| crystal | case | method | remark | net Ru growth per cycle (400 °C) [atoms/nm²] |
|---|---|---|---|---|
| Ru(cod)(CO)3/purge/N2H4/purge sequence for thermal ALD of Ru on Ru(0001) | doses: 10 Pa for 2 s then 100 Pa for 10 s, with 5 s purges, cod: 1,5-cyclooctadiene | a mean-field microkinetic model on rev-vdW-DF2 (worse than guessing on published processes) | this model missed its lab check; the model has no sink for the precursor's carbon, so any that stays limits growth; self-limited growth | 2.2 |